DFT results

GGA-PBEsol predicts that monoclinic Cd2MgAsClI2 (Pm) has a lowest optical phonon at the zone centre (negative if imaginary) of 25.26 cm⁻¹.
HSE06 gives hafnon (HfSiO4) (-2% biaxial strain in the (110) plane) a calculated smallest direct gap of 7.586 eV, an energy relative to the unstrained cell of 9.857 meV/atom and a mean in-plane stress, positive in tension of -7.401 GPa.
HSE06 gives monoclinic CaP2N4 (Cc) a calculated band gap of 5.0 eV.
r²SCAN predicts that cubic AlCuPtTi (F-43m) has a density of 9.697 g/cm³, a mean distance to the nearest neighbour of 2.647 Å, a lattice constant a of 6.113 Å and a mean distance from the Pt site to its 8 nearest neighbours of 2.647 Å.